K5Li3O4 [P-43m] by PBEsol+D3(BJ) (remark: doubtful: it includes the strain energy of another functional's geometry) => mixing enthalpy with respect to Fm-3m Li2O and Fm-3m K2O 328.1 meV per atom